First-principles data

According to r2SCAN, Zn2Au2O3 (P-1) has a heat of formation of -0.94 eV per atom.